DFT results

the reaction HCOOH* → HCOO* + H* on Mo(110) precovered with 2.3 (Cp) per nm², 1.75 nm² cell by rev-vdW-DF2 → breaking O-H bond distance at the TS 1.24 Å, ν_imag of the transition state (magnitude, slab frozen) 1299 1/cm, net adsorbate charge at the transition state from Bader analysis -1.22 e, ZPE correction to Ea,fwd -0.14 eV